Calculated properties

amorphous SiO2 with a surface OH density of 4.1 nm⁻², band of the twist of CH2 bonded to C and N (mixed with the wag of CH2 bonded to C and N; one mode per cell) at the reacting site after the step (O)2Hf(NEtMe)2* + H2O → (O)2Hf(NEtMe)(OH)* + HNEtMe (earlier: Hf(NEtMe)4 binds at O-H and loses NEtMe as HNEtMe, then the grafted group loses NEtMe as HNEtMe to another O-H), slab model with a cell area of 1.5 nm² by PBEsol (remark: such values missed their lab check in r2SCAN+rVV10; one small patch, and a learned potential made the glass; the product may have lower forms) => harmonic wavenumber 1286 cm-1